DFT results

| compound | case | functional | remark | mean nearest-neighbour distance of aluminum [Å] | distance of Al from the ideal lattice position [Å] | mean nearest-neighbour distance at the substitution site in the pristine host [Å] |
|---|---|---|---|---|---|---|
| CdTe (F-43m) at a substitutional Al doping level of 2.3×10²⁰ cm⁻³ (Cd-site dopant fraction x = 1.56%) | periodic array of neutral dopants, at the undoped r2SCAN+rVV10 lattice, site symmetry -43m | r2SCAN meta-GGA | not checked against measurements | 2.658 | 0.00 | 2.822 |